First-principles data

Si3C2Ge [Cm, no. 8]
functional: PBEsol
shortest C–neighbor distance in the first coordination shell: 1.876 angstrom
distance from carbon to the furthest atom in its first coordination sphere: 2.037 angstrom

C7H5P [Pc, no. 7]
functional: HSE06+D3
shortest C–neighbor distance in the first coordination shell: 1.067 angstrom
distance from carbon to the furthest atom in its first coordination sphere: 1.426 angstrom

C4H2N10O7 [Pc, no. 7]
functional: rVV10
shortest C–neighbor distance in the first coordination shell: 1.309 angstrom
distance from carbon to the furthest atom in its first coordination sphere: 1.451 angstrom

C4H4O2 [P21, no. 4]
functional: HSE06+D3
shortest C–neighbor distance in the first coordination shell: 1.091 angstrom
distance from carbon to the furthest atom in its first coordination sphere: 1.429 angstrom

barium yttrium carbide Ba5YC6 [C2/m, no. 12]
functional: PBEsol
shortest C–neighbor distance in the first coordination shell: 2.359 angstrom
distance from carbon to the furthest atom in its first coordination sphere: 2.447 angstrom

C13H10N4O5 [C2]
functional: HSE06+D3
shortest C–neighbor distance in the first coordination shell: 1.079 angstrom
distance from carbon to the furthest atom in its first coordination sphere: 1.455 angstrom